DFT results

*MoCl4 → *MoCl3 + *Cl on NH*-precovered Mo(110), 10.7 NH* nm⁻², slab area 1.12 × 10⁻¹⁴ cm² per cell
functional: r2SCAN+rVV10//rev-vdW-DF2
remark: the same calculation in rev-vdW-DF2 missed its lab check on clean surfaces' barriers; an adsorbed state may be short-lived
activation energy from the adsorbed reactant: 0.01 eV

Al(CH3)BrCl(ads) → Al(CH3)Br(ads) + Cl(ads) on Al-terminated D023-ZrAl3(110)
functional: rev-vdW-DF2
remark: this method missed its lab check
activation energy from the adsorbed reactant: 0.14 eV
ETS − E(gas-phase reactant): -1.85 eV

cleavage of adsorbed SiH3Cl to adsorbed SiH2Cl plus adsorbed H on Ru/Si-terminated CsCl-type RuSi(110) precovered to 2.1 tmm per nm², 0.97 nm² cell, tmm: trimethylenemethane
functional: r2SCAN+rVV10//rev-vdW-DF2
remark: the same calculation in rev-vdW-DF2 missed its lab check on clean surfaces' barriers; it may split as it lands
activation energy from the adsorbed reactant: 0.38 eV

CH3OH* → CH3O* + H* on Ru(0001) at a DMBD precoverage of 1.3 nm⁻², 1.59 nm² cell, dmbd: 2,3-dimethylbutadiene
functional: rev-vdW-DF2
remark: this method missed its lab check on clean surfaces' barriers
activation energy from the adsorbed reactant: 0.56 eV
activation energy of the reverse reaction from the separately adsorbed products: 1.26 eV

cleavage of CF2CCHC(CF2)OH* into CF2CCHC(CF2)O* and H* on the Al/Cu-terminated (101) surface of θ-phase CuAl2
functional: optB88-vdW//rev-vdW-DF2
remark: the same calculation in rev-vdW-DF2 missed its lab check
activation energy from the adsorbed reactant: 0.55 eV
ETS − E(gas-phase reactant): -1.88 eV

N transfer from adsorbed HfHNCl to the Hf/N-terminated HfN(100) surface to give HfHCl* and N*
functional: r2SCAN+rVV10//rev-vdW-DF2
remark: the same calculation in rev-vdW-DF2 missed its lab check
activation energy from the adsorbed reactant: 3.15 eV

decomposition of SiF2N(CH3)2* into SiFN(CH3)2* and F* over Ni/Si-terminated NiSi(010) (lattice constants ordered b < a < c)
functional: r2SCAN+rVV10//rev-vdW-DF2
remark: the same calculation in rev-vdW-DF2 missed its lab check
activation energy from the adsorbed reactant: 0.51 eV

elementary step Al(C2H5)2* + * → Al(C2H5)* + C2H5* on Al-terminated NiAl(100)
functional: r2SCAN+rVV10//rev-vdW-DF2
remark: the same calculation in rev-vdW-DF2 missed its lab check
activation energy from the adsorbed reactant: 0.21 eV

surface reaction cyclo[C(CHCH)CHCHCHCH](ads) → cyclo[C(CHC)CHCHCHCH](ads) + H(ads) on RuAl(110) with mixed Al/Ru termination
functional: RPBE//rev-vdW-DF2
activation energy from the adsorbed reactant: 0.64 eV

the reaction Al(CH3)2Cl* → Al(CH3)2* + Cl* on Al-terminated Al3Ta(110) precovered with 8.6 C per nm², 1.4 nm² cell
functional: r2SCAN+rVV10//rev-vdW-DF2
remark: the same calculation in rev-vdW-DF2 missed its lab check on clean surfaces' barriers; the surface itself rearranges; an adsorbed state may be short-lived; it may split as it lands; the layer has a lower arrangement that the search missed; may include a further rebuilding of the surface; further bonds break past the saddle
activation energy from the adsorbed reactant: 0.56 eV

the reaction C2* → 2 C* on Mo/Si-terminated tetragonal MoSi2(110)
functional: optB88-vdW//rev-vdW-DF2
remark: the same calculation in rev-vdW-DF2 missed its lab check; a much lower path may exist
activation energy from the adsorbed reactant: 2.16 eV

elementary step SiHOC(CH3)(CHC(CH3)(O))(ads) → acac(ads) + SiH(ads) on the Pt(111) surface, acac: acetylacetonate
functional: rev-vdW-DF2
remark: this method missed its lab check
activation energy from the adsorbed reactant: 0.96 eV